compound; space group; method; result
Ti2TcRh; Fm-3m; r²SCAN; net magnetic moment 0.0 μB/atom
AgIn3As2S2; P-4m2; HSE06+D3; formation energy -0.4 eV/atom
AgCuZnGeTe4; I-4; HSE06; "calculated least direct gap 0.42 eV; density 5.84 g/cm³; energy above competing phases 20 meV/atom"
LiSrP; P63/mmc; derived from HSE06, and from the study of doping limits (r2SCAN, against HSE06's band edges); span between the two doping limits 2.46 eV